HSE06 run on O-site C near the a-SiO2/a-InGaZnO4 interface, 1.7 Å from interface 1 on the amorphous InGaZnO4 side (remark: one site in one model; a metastable level; the glass itself may hold the carrier; includes a wider rearrangement of the stack; this method missed its lab check) finished: (+3/+2) charge transition level above the a-InGaZnO4 VBM = 1.72 eV
r²SCAN run on interstitial O near the a-Al2O3/a-InGaZnO4 interface, 1.5 Å into the amorphous InGaZnO4 from interface 2, bonded to 1 In + 2 O at charge +2, bonded to 1 Al + 1 Ga + 1 In + 1 Zn at charge -2 (remark: one site in one model; a metastable level in HSE06; the glass itself may hold the carrier; the same calculation in HSE06 missed its lab check) finished: (+1/0) charge transition level above the a-InGaZnO4 VBM = 0.71 eV